Calculated properties

monoclinic AgZnCdGaTe4 (Pm) was studied in LDA+U, where its volume equals 29.5 Å³ per atom.
Ca substituting for Te in TeO3 (R-3c) (1 in 8) was studied in MACE-MPA-0 (machine-learned potential), where its substitution energy equals 2.08 eV.
Neutral antisite Ga on the Rh sublattice (Ga_Rh) in cubic RhCoZnGa (F-43m) (relative to the pure elements, supercell of 32 atoms) was studied in DFT-r2SCAN (remark: doubtful), where its formation energy equals 1.62 eV.
Within HISS, BaSrUNiO6 (F-43m) is found to have a shear modulus (Hill average) of 60.17 GPa, a Young's modulus (Hill average) of 157.4 GPa, a largest spin moment on one atom of 1.732 μB, a Poisson's ratio (Hill average) of 0.308, a longitudinal speed of sound in a polycrystal of 5.428 km/s and a transverse speed of sound in a polycrystal of 2.857 km/s.
Within DFT-HSE06, monoclinic Sn6S2SeTe3 (010) (C2/m) (12.9 Å thick film) is found to have a calculated band gap of 1.01 eV.
Within PET-OMat-S (machine-learned potential), Ca substituting for Ru in RuO2 (P42/mnm) (1 in 8) is found to have a substitution energy of -2.93 eV.
A neutral Pt vacancy (V_Pt) (site 4 of 5) in trigonal Pt5S4Se5Te (P3m1) (supercell size: 45 atoms) was studied in r2SCAN+D3(BJ), where its mean outward shift of the defect site's first shell of neighbours equals 0.038 Å and its largest shift of a host atom equals 0.349 Å.
Within DFT-r2SCAN, tetragonal MgSnBi2 (110) (I-42d) (11.9 Å thick film) is found to have a mean distance to the nearest neighbour of 2.880 Å, a distance between the film's outermost nuclei of 10.54 Å and a shortest distance between two atoms of 2.809 Å.
hexagonal Zr5Sb3 (P6_3/mcm) was studied in DFT-PBEsol, where its density of states within about 0.4 eV of the Fermi level equals 0.865 states/eV per atom.
Within SG4, tetragonal TiTa (100) (P4/nmm) (14.7 Å thick film) is found to have a surface energy of 2.25 J/m².
A neutral Zr vacancy (V_Zr) in hexagonal Mg3Hf3Zr (P6_3/m) (supercell size: 28 atoms) was studied in DFT-r2SCAN, where its mean outward shift of the defect site's first shell of neighbours equals 0.004 Å and its largest shift of a host atom equals 0.132 Å.
A neutral N vacancy (V_N) (next to 1 Ti and 5 Zr) in orthorhombic Zr3TiN4 (Cmmm) (relative to the pure elements, supercell of 32 atoms) was studied in r2SCAN+SOC, where its formation energy equals 3.47 eV.